Computed values

compound; space group; theory; r2SCAN spin splitting at the valence band maximum [meV]; r2SCAN Rashba coefficient α_R at the valence band maximum [eV Å]; CB-edge spin splitting Δ_c from r2SCAN [meV]; Rashba parameter at the conduction band minimum (r2SCAN) [eV Å]; r2SCAN VBM valley splitting [meV]
Al2CF2; P-3m1, #164; r2SCAN with spin-orbit coupling; 0.000; 0.00; 0.000; 0.00; 0.000